crystal	case	method	remark	result
surface reaction MoO2Cl2(ads) + B(ads) → MoO2Cl(ads) + BCl(ads) on Mo(321) bearing 16.2 preadsorbed B per nm²	1.11 nm² cell	harmonic transition-state theory on optB88-vdW//rev-vdW-DF2	the same calculation in rev-vdW-DF2 missed its lab check on clean surfaces' barriers; it may split as it lands; the barrier may be far too high, as the path may not begin at the reactant's lowest pose; the surface itself rearranges; the layer rearranges into a higher form than its reference, and a lower one may exist; the search may have missed a lower arrangement of the layer; may be too fast, as any rise to the separated fragments isn't counted	log10 of the forward rate constant in s⁻¹ (200 °C, per site at unit coverages) -1.9; log10 of the forward rate constant in s⁻¹ (300 °C, per site at unit coverages) 0.7; log10 of the forward rate constant in s⁻¹ (400 °C, per site at unit coverages) 2.5
the reaction CH2CHCHC* → CHCHCHC* + H* on Rh(100)	-	harmonic transition-state theory on RPBE//rev-vdW-DF2	-	log10 of the forward rate constant in s⁻¹ (200 °C) 9.8; log10 of the forward rate constant in s⁻¹ (300 °C) 10.4; log10 of the forward rate constant in s⁻¹ (400 °C) 10.8; log10 of the backward rate constant in s⁻¹ (300 °C, per site at unit coverages) 8.3